Calculated properties

formula	space group	case	functional	result
MnS2 (001)	No. 205	t_film = 5.4 Å	DFT-PBEsol	average distance from each atom to its closest neighbor 2.212 Å; slab thickness d between the centres of the outermost atoms 4.250 Å; closest atom–atom distance 2.206 Å
Ga6Te2SeS3	-	sheet	DFT (r2SCAN)	average distance from each atom to its closest neighbor 2.443 Å; out-of-plane distance between the outermost atoms 4.784 Å; lattice parameter along the a axis 6.585 Å; average bond length from Te to its 3 closest atoms 2.616 Å; average bond length from Se to its 3 closest atoms 2.428 Å